DFT results

| Crystal | System | Theory | Remark | log10(k/s⁻¹) from the adsorbed state at 250 °C |
|---|---|---|---|---|
| amorphous Si3N4 with 4.3 NH2 and 4.3 NH per nm² | reaction Ru(tmm)(CO)3 → Ru(tmm)(CO)2* + CO (Ru(tmm)(CO)3 = tricarbonyl(trimethylenemethane)ruthenium) at a full inhibitor layer of benzenethiol (bound by PhSH + NH2* → C6H5S* + NH3; 3.4 per nm²), less one molecule per cell,, 1.16 nm² cell, gas at 10 Pa | transition-state theory on optB88-vdW//r²SCAN+rVV10 | not checked against measurements; an unconfirmed saddle; its edge-sharing tetrahedra may be unusually reactive; one patch of a glass that a learned potential made; the slab has a lower form; with estimated vibrations | -6.2 |
| methylated amorphous SiO2 with 2.8 Si-CH3/nm² and 1.4 OH/nm² (model of SiOCH) | reaction MoF6 → MoF5* + F* (opening one of the surface's Si-O bonds), 1.45 nm² surface unit cell, gas-phase pressure of 10 Pa | transition-state theory on rev-vdW-DF2//r²SCAN+rVV10 | this method missed its lab check on sticking probabilities; one patch of a glass that a learned potential made; the slab may have a lower form; with estimated vibrations | 0.2 |